DFT results

formula & symmetry & case & functional & remark & result \\
\hline
Cd2MgS3 & Cm, monoclinic & Zn atom occupying a Cd lattice site (ZnCd) (site 4 of 4), 1 out of 12 & RS-DDH & - & calculated largest energy gap near the Fermi level 3.316 eV; calculated E_gap (HOMO-LUMO) 3.316 eV \\
CsTe & Pbam, orthorhombic & Ba atom occupying a Cs lattice site (BaCs), Ba doping level: 25% & r²SCAN+SOC & doubtful & calculated largest energy gap near the Fermi level 0.392 eV \\
SiS2 & P2_1/c, monoclinic & I atom occupying a S lattice site (IS) (site 2 of 2), 1 out of 24 & TASK & - & calculated largest energy gap near the Fermi level 2.129 eV; calculated E_gap (HOMO-LUMO) 1.564 eV \\
GaBP2 & P-4m2 & Si substituting for B, 12.5% Si & PBEsol & - & calculated largest energy gap near the Fermi level 0.431 eV; calculated E_gap (HOMO-LUMO) 0.000 eV \\
SnFeLaSrO6 & Pc, monoclinic & neutral vacant O site (VO) (site 4 of 6), 40-atom supercell & HISS & not the ground state & calculated largest energy gap near the Fermi level 2.392 eV; calculated E_gap (HOMO-LUMO) 2.392 eV; total magnetic moment per cell 20 μB; largest local spin magnetic moment μ_spin 4.210 μB \\
SnLi2F6 & P4_2/mnm, tetragonal & - & DD-RSH-CAM & - & calculated largest energy gap near the Fermi level 12.01 eV; calculated E_gap (HOMO-LUMO) 12.01 eV \\
InAlPSb & P2221 & As substituting for Sb, 6.25% As & GW (G0W0 from r²SCAN) & doubtful: differences from other cells or methods may come from unequal k-meshes, smearings or other settings & calculated largest energy gap near the Fermi level 0.908 eV; calculated E_gap (HOMO-LUMO) 0.908 eV \\
BiTeO3I & P21/c & neutral Te-on-I antisite, 24-atom cell & r²SCAN+D4 & - & calculated largest energy gap near the Fermi level 1.580 eV; calculated E_gap (HOMO-LUMO) 0.766 eV \\